Computed values

Bi4Al3GaO12 (P2)
functional: HSE06
remark: doubtful: it includes the strain energy of another functional's geometry
energy relative to the composition-weighted average of BiGaO<sub>3</sub> and BiAlO<sub>3</sub> in their Pcca forms: 1.470 meV atom⁻¹

bismuth aluminum gallium oxide Bi2AlGaO6 (Pcc2)
functional: mBEEF
remark: doubtful: it includes the strain energy of another functional's geometry
energy relative to the composition-weighted average of BiGaO<sub>3</sub> and BiAlO<sub>3</sub> in their Pcca forms: 1.808 meV atom⁻¹

bismuth aluminum gallium oxide Bi4AlGa3O12 (P2)
functional: HSE06
remark: doubtful: it includes the strain energy of another functional's geometry
energy relative to the composition-weighted average of BiGaO<sub>3</sub> and BiAlO<sub>3</sub> in their Pcca forms: 1.554 meV atom⁻¹